Calculations on Ti3CoAl2C in Fd-3m, no. 227 with r²SCAN yield an atomic volume of 13.2 A^3/atom.